Calculated properties

| Compound | Space group | Theory | Remark | Lowest optical phonon at the zone centre (negative if imaginary) [cm⁻¹] |
|---|---|---|---|---|
| monoclinic TiCrPd₄ | C2/m, monoclinic | r2SCAN | not the ground state; doubtful | 80.12 |